First-principles data

Q: What does optB88-vdW on rev-vdW-DF2 geometries give for an ordered monolayer of the carboxylic acid C11H5F17O2 (R-COOH → RCOO* + H*, R = 1H,1H,2H,2H-perfluorodecyl, H* on a surface anion) on bare hexagonal La2O3(0001) (packing density 2.49 molecules/nm², 1 per supercell) (remark: not checked against measurements; includes a rearrangement of the surface)?
A: The per-molecule reaction energy ΔEr (from the uncoated surface and gaseous reactant, ΔEr < 0 favorable) is -3.12 eV.

Q: What does r²SCAN+rVV10 give for a stack of two oppositely oriented CdCl2 monolayers in the AbC CbA arrangement (stacking sequence read from the bottom up, capital letters denote anions) (remark: not checked against measurements)?
A: The relative stacking energy (AbC AcB set to zero) is 59.64 meV per unit cell and the van der Waals gap (distance between facing atomic planes) is 3.644 angstrom.

Q: What does ωB97M-V//r²SCAN+rVV10 give for the reaction Hf* + NH3(g) → Hf(NH3)* at a top Hf atom (originally bonded to 6 F; already out on the surface, 6.3 Å from its lattice site) on fluorinated (-111) surface of monoclinic HfO2 with 18.3 F atoms per nm² (after surface restructuring, in a cell of 1.31 nm²) (remark: not checked against measurements; the surface has many rebuilt forms, and lower ones may exist; the surface is metastable, as it has a lower form)?
A: The ligand-uptake reaction energy is -1.59 eV.

Task: estimate the CCSD(T)//ωB97X-D3(BJ) result for the gas-phase dissociative ionization e⁻ + SiPhCl3 → SiCl3⁺ + Ph + 2 e⁻ (remark: not checked against measurements).
Answer: thermochemical threshold at 0 K 12.28 eV

Q: What does PBE0-D3(BJ)//ωB97X-D3(BJ) give for the homogeneous gas-phase protolytic reaction between W(OH)2Br3 and H2O producing W(OH)3Br2 and HBr (remark: the same calculation in ωB97M-V missed its lab check on activation energies; the saddle lies below the separated products; strong spin-orbit coupling is left out)?
A: The doublet TS enthalpy relative to isolated reactants (T = 298 K) is 8.6 kJ/mol.

Task: estimate the r²SCAN+rVV10//rev-vdW-DF2 result for SiH3CH3_ad → CH3_ad + SiH3_ad on F-precovered Mo3Si(110) (Si-term., 17.7 F_ad/nm²) (slab cell with a surface area of 1.35 nm²) (remark: the same calculation in rev-vdW-DF2 missed its lab check on clean surfaces' barriers; the surface itself rearranges; the layer rearranges into a higher form than its reference, and a lower one may exist; only an estimate, as no saddle converged).
Answer: forward barrier Ea,fwd, referenced to the adsorbed reactant 4.72 eV, Ea,rev (from separately adsorbed products) 1.58 eV and Ea,app (from the gas-phase reactant) 4.46 eV

Task: estimate the HSE06-D3(BJ)//r²SCAN+rVV10 result for the etch step (*O)3SiF + HF(g) → (*O)2SiF2 + *OH (HF breaking the Si-O back bond; biaxially strained by -2%) on α-cristobalite SiO2(101) slab terminated by 4.9 single Si–OH groups per nm² of surface (A_cell = 1.57 nm²) (remark: r2SCAN+rVV10 missed its lab check on barriers; a lower path may exist).
Answer: activation energy from the adsorbed state 1.73 eV, ETS (relative to separated reactants) 1.10 eV and ΔE‡_rev 0.84 eV

Task: estimate the r²SCAN+rVV10//rev-vdW-DF2 result for the reaction Al(CH3)3Cl* → Al(CH3)2Cl* + CH3* on Ni(111) (remark: the same calculation in rev-vdW-DF2 missed its lab check; a bond is so stretched that an adsorbate may be little more than its pieces; only an estimate, as no saddle converged).
Answer: forward barrier Ea,fwd, referenced to the adsorbed reactant 0.00 eV

Q: What does LAK on r²SCAN geometries give for a Ga atom (bonded to 5 O; 3.95 Å from the defect) at interstitial H (charge -1; as H on metal; nearest metals Ga at 1.7 Å, In at 1.9 Å, In at 2.9 Å, In at 3.2 Å and Ga at 3.6 Å) in amorphous ternary oxide containing indium and gallium in a mole ratio of 2 to 1 (remark: such values missed their lab check; a learned potential made the glass; usually not the lowest form at this charge)?
A: The ⁷¹Ga quadrupolar coupling constant C_Q is 10.6 MHz.

Q: What does HSE06 give for Ge at the Y position in cubic yttrium oxide (charge 0, spin 1/2, on the Y site with 6 O at a mean 2.28 Å, about C3 symmetry, nucleus: O with 3 Y at 2.17 to 2.23 Å, 2.62 Å from the atom with the most spin, mean of 3 alike) (remark: this charge is never the stable one)?
A: The ¹⁷O HFC principal value Aii (lowest in magnitude) is -29.8 MHz, the principal component of A(¹⁷O) with the second-largest magnitude is -29.8 MHz, the ¹⁷O HFC principal value Aii (greatest in magnitude) is -55.3 MHz and the core-polarization contribution to the ¹⁷O isotropic hyperfine coupling constant is 6.53 MHz.

Q: What does PBEsol give for the [010]-oriented step edge on the (100) face of cobalt (Fm-3m) (non-reconstructed (501) vicinal slab, 1 ML step height, 8.7 Å terrace width) (remark: such dipoles came out smaller than the few measured ones)?
A: The step dipole moment per repeat unit (positive when it reduces the work function) is 0.181 D.

Task: estimate the PBEsol result for a random distribution of F on the Si sublattice of nickel disilicide (Fm-3m) (concentration 9% on the silicon sublattice, 5.8 per 100 sites overall) (remark: many defects may have changed form on relaxing; not fully relaxed).
Answer: D_calc 4.78 g/cc and ΔV/V0 vs. the defect-free crystal with equal site count (uncertainty ≥ 0.5 percentage points) 0.5 %

Task: estimate the r²SCAN+rVV10 result for a short-circuited Pt(001)/BaTiO3(001)/Pt(001) capacitor with a tetragonal P4mm film (17 cation planes thick, ending in BaO, fcc Pt strained to fit the film, abrupt single-domain model, with Sr in place of all the outermost cations at its top interface, at the top electrode) (remark: this method missed its lab check; includes any change in the interface's bonding).
Answer: switching-induced shift of the electron injection barrier (P away from minus toward the electrode) 0.32 eV and λ_eff of the electrode/film interface 0.040 angstrom

Q: What does r²SCAN on HSE06 geometries give for C on O's site next to Ti on Ga's site in β-Ga2O3 (C2/m) (charge 0, spin 1/2, on the Ga site with 6 O at a mean 2.00 Å and the O site with 3 Ga at a mean 1.87 Å, about Cs symmetry, nucleus: Ga with 4 O at 1.83 to 1.87 Å, 3.32 Å from the atom with the most spin, mean of 2 alike) (remark: this charge is never the stable one)?
A: The ⁶⁹Ga quadrupole coupling constant is 13.3 MHz and the Voronoi atomic spin population ρ is -0.001 electrons.

Task: estimate the RPBE + harmonic transition-state theory on rescaled r²SCAN geometries and vibrations result for interstitial C diffusion in iridium oxide (P42/mnm) (C sitting on an O site, O displaced, slowest direction, in-plane (001)) (remark: not checked against measurements; most of the impurity would be trapped at vacancies, so a measured diffusivity would be lower).
Answer: base-10 logarithm of the diffusivity D (m²/s) at 100 °C -36.4, base-10 logarithm of the diffusivity D (m²/s) at 400 °C -23.1, base-10 logarithm of the diffusivity D (m²/s) at 800 °C -16.9, activation energy for diffusion from the Arrhenius slope at 400 °C 2.21 eV and log10 D0 (D0 in m²/s, T = 400 °C) -6.5

Q: What does r²SCAN on HSE06 geometries give for N on O's site next to interstitial H in HfO2 (Pca21) (charge -1, spin 1/2, on the O site with 3 Hf at a mean 2.10 Å, about C1 symmetry, nucleus: Hf with 7 O at 2.06 to 2.22 Å, 3.54 Å from the atom with the most spin) (remark: this charge is never the stable one; the electron may be partly the host's own)?
A: The Voronoi atomic spin population ρ is 0.025 electrons.

Task: estimate the ωB97X-D3(BJ) result for gaseous BMe3(PMe3)⁺ (doublet, cation of: trimethyl(trimethylphosphine)boron).
Answer: minimum center–ligand bond length r(B–C) 1.577 angstrom, longest centre–ligand distance r_max(B–C) 2.098 angstrom, B–P distance 1.961 angstrom, minimum bond angle θ(C–B–C) 100 degrees, maximum bond angle θ(C-B-C) 122 degrees and smallest C–B–P bond angle 100 degrees

Task: estimate the PBEsol on r²SCAN geometries result for interstitial Pt diffusion in vanadium nitride (P-6m2) (remark: not checked against measurements).
Answer: activation energy for migration in three dimensions 1.23 eV and solution energy at the highest saddle point, relative to bulk Pt 15.19 eV

Task: estimate the harmonic transition-state theory on r²SCAN+rVV10//rev-vdW-DF2 result for the reaction Ti(N(CH3)2)2Cl2* → Ti(N(CH3)2)2Cl* + Cl* on Al-terminated γ-TiAl(110) precovered with 17.5 Al per nm² (1.37 nm² cell) (remark: the same calculation in rev-vdW-DF2 missed its lab check on clean surfaces' barriers; the energy of spin polarization is rev-vdW-DF2's; the slab's lower magnetic state isn't used; may be too fast, as any rise to the separated fragments isn't counted).
Answer: decadic logarithm of the forward rate coefficient in s⁻¹ at 200 °C 9.9, decadic logarithm of the forward rate coefficient in s⁻¹ at 300 °C 10.5, decadic logarithm of the forward rate coefficient in s⁻¹ at 400 °C 10.9 and log10 of the reactive sticking probability at 300 °C 0.0

Task: estimate the rev-vdW-DF2 result for atomic N on the Ti(0001) surface (1.9 N atoms/nm², most stable site) (remark: magnetic, but relaxed without spin).
Answer: largest atomic displacement in the host lattice 0.72 angstrom and host-lattice distortion energy E_dist 0.83 eV

Q: What does r²SCAN with half a core hole give for an O atom (neighbours Zn at 1.95 Å (which has 4 O), Ga at 1.96 Å (5 O), Zn at 1.97 Å (4 O), Zn at 2.07 Å (4 O)) in amorphous In-Ga-Zn oxide (In:Ga:Zn = 3:1:2) (defect-free, quenched sample 7, 1 eV broadening, energy scale calibrated to ZnO's measured peak) (remark: not checked against measurements; a learned potential made the glass)?
A: The maximum cross-section σ_max of the 1st of 4 O K-edge absorption peaks is 1.35 Mb, the O K-edge XAS peak cross-section (peak 2 of 4) is 0.96 Mb, the O K-edge XAS peak height (absolute cross section, 3rd of 4 peaks) is 0.66 Mb and the O K-edge XAS peak cross-section (peak 4 of 4) is 0.50 Mb.

Task: estimate the LAK on r²SCAN geometries result for an In atom (with a share of the trapped electrons; neighbours O at 2.14, 2.15 and 2.26 Å; nearest metal In at 2.85 Å; 2.05 Å from the defect) at an O vacancy (charge 0; the missing O was bonded to 3 In and 1 Zn; nearest metals In at 2.1 Å, In at 2.1 Å, Zn at 2.6 Å, In at 2.9 Å and Zn at 3.7 Å) in In-Ga-Zn oxide (amorphous, 10:1:1 metal atomic ratio) (remark: such values missed their lab check, which had only other elements; a learned potential made the glass; the sign means little, as η is near 1).
Answer: ¹¹⁵In quadrupole coupling C_Q (eQV_zz/h) 348 MHz and asymmetry parameter η of the electric field gradient tensor 0.95

Task: estimate the r²SCAN+rVV10 result for the reaction Zn-O + HF → Zn-F + H-O of one molecule with one Zn-O bond in Zn2SiO4 (amorphous) (one 2.09-Å bond chosen as typical, the Zn under attack bonded to 4 O, the departing O to 1 Si and 3 Zn at 89°, 104° and 121° to that bond, in the reacted structure) (remark: a learned potential made the glass; other bonds change too; the molecule falls apart with no barrier).
Answer: Bader charge on the attacked Zn atom 1.36 e, atoms-in-molecules (AIM) net charge of the leaving oxygen -1.48 e, net Bader charge on the reacting molecule's F -0.79 e and Bader charge on the transferred H atom 0.66 e

Task: estimate the r²SCAN with semicore states result for an In atom (bonded to 6 O at 2.10 to 2.54 Å) in amorphous In-Ga-Zn oxide (In:Ga:Zn = 1:1:2) (defect-free, quenched sample 7) (remark: such values missed their lab check, which had only other elements; a learned potential made the glass).
Answer: ¹¹⁵In quadrupole coupling C_Q (eQV_zz/h) -261 MHz

Q: What does r²SCAN on HSE06 geometries give for the Mg vacancy paired with Ga at the Mg position in magnesium oxide (Fm-3m) (charge +2, spin 3/2, about C2v symmetry, nucleus: O with 5 Mg at 2.13 to 2.23 Å, with the most spin, mean of 2 alike) (remark: in a test radical the isotropic part was over 25% off the all-electron value)?
A: The ¹⁷O Fermi contact term is -26.2 MHz and the electron–nuclear dipolar coupling constant T for ¹⁷O (A∥ = A_iso + 2T) is -30.8 MHz.

Q: What does HSE06 give for Si on Ga's site with added H near the interface of Si3N4 on the polar faces of GaN (Si3N4/GaN interface 1, gallium-polar (0001) orientation of the GaN, 3.3 Å into the GaN) (remark: one site in one model; the passivant doesn't stay bonded at the defect; its depth differs with its charge)?
A: The net spin polarization N↑ − N↓ in charge state +1 is 1 μB and the maximum Hirshfeld spin moment on a single atom (Ga), charge state +1 is 0.38 μB.

Q: What does HSE06 ΔSCF give for an O atom (bonded to 2 Si at 1.60 to 1.61 Å with an angle of 155°; 5.3 Å from the defect's centre; 6.1 Å into the amorphous SiO2 from the other interface) at an O vacancy (charge +1; spin moment 1 μB; 4.6 Å into the amorphous SiO2 from the interface) in a stack of SiO2 on 4H-SiC(1-100) (remark: atoms' shifts narrowly missed their lab check; one small model of the interface; the mean of any spin-split line; atoms move off their sites)?
A: The ΔBE(O 1s) vs. the interior mean of defect-free amorphous SiO2 is 0.18 eV.

Task: estimate the r²SCAN+rVV10 result for the reaction Si-O + NH3 → Si-NH2 + H-O of one molecule with one Si-O bond in Hf2Si2O5N2 (amorphous) (at one 1.59 Å bond picked for a low transition state, with the attacked Si bonded to 3 O and 1 N, and the leaving O to 1 Si and 1 Hf at an angle of 132° to the bond, with the molecule beside it, before it reacts) (remark: a learned potential made the glass; other bonds change too).
Answer: Bader charge on the attacked Si atom 3.21 e, atoms-in-molecules (AIM) net charge of the leaving oxygen -1.50 e, net Bader charge on the reacting molecule's N -1.32 e and Bader charge on the transferred H atom 0.44 e

Task: estimate the HISS result for B at the C position in 3C-silicon carbide (total magnetic moment 2 μB for q = +1 and 1 μB for q = 0) (remark: such values missed their lab check).
Answer: vertical emission energy for radiative electron capture at charge state +1 1.92 eV and E_opt (vertical), hole photoionization to the valence band from charge +1 0.83 eV

Task: estimate the HISS result for oxygen vacancy (V_O) in the vicinity of the Al2O3/Si(001) interface (lower Si(001)/Al2O3 interface (no. 2), 1.0 Å into the amorphous Al2O3, site bonded to 2 Al + 1 Si) (remark: one site in one model; one charge is only metastable; a nearby site is lower; a lower state of another sort isn't counted; the same calculation in HSE06 missed its lab check).
Answer: thermodynamic transition level ε(+1/0) relative to the Si valence band maximum -0.60 eV

Task: estimate the r²SCAN+rVV10 result for (Y,Ta)-codoped HfO2 in the non-polar Pbcn phase, with Y on 6.25% and Ta on 6.25% of cation sites (εxx = εyy = 0% referred to the polar phase's (001) plane, this phase's own lowest-energy orientation, one SQS realization, Hf28Y2Ta2O64) (remark: not checked against measurements).
Answer: shortest pseudocubic lattice parameter 5.030 angstrom, intermediate pseudo-cubic cell parameter 5.239 angstrom and largest pseudocubic lattice parameter 5.622 angstrom

Q: What does PBEsol give for Sn at the coincidence interface of Cu(111) with W(110) (one solute atom per 1.11 nm², matched at 10:8 surface cells, rotated by 5.3°, W strained by -0.3% and -2.3%) (remark: not checked against measurements; an idealized interface, with no sites tried inside the W)?
A: The impurity segregation energy from substitutional solution in bulk copper, energetically most favourable site (negative if bound) is -0.18 eV.